DFT results

unmodified copper (111), ordered monolayer of the thiol C12H10S (R-SH → RS* + ½ H2, R = biphenyl-4-yl) | r²SCAN+rVV10 on rev-vdW-DF2 geometries (remark: not checked against measurements; without the metal adatoms that real thiolates bind; a small difference, which magnifies errors) | ΔE_rxn per additional molecule for a coverage change from 3.64 to 4.55 nm⁻² (exothermic if negative) -1.6 eV | ΔE_rxn per additional molecule for a coverage change from 4.55 to 5.21 nm⁻² (exothermic if negative) 1.0 eV